At the r2SCAN+rVV10 level, the reaction S-H* + InMe3 → S-InMe2* + CH4 (first ligand exchange) on germanium (100)-(2×1) surface passivated with one SH and one H per dimer, SH groups in a line on one side of the dimer row (1.28 nm² supercell) shows a d(In-S) of the new bond, product of 2.51 Å.